Calculated properties

At the r2SCAN+D3(BJ)-ATM level, Th₂NAsO (space group P3m1) (+0.5% biaxial strain in the (0001) plane) (remark: without LO-TO splitting) shows a highest-frequency Γ mode without LO–TO splitting of 494 cm^-1.
According to DFT (r2SCAN), TiRh₇ (space group Fm3̄m) (+1% biaxial strain in the (001) plane) has an atomic volume of 14.0 Å^3/atom.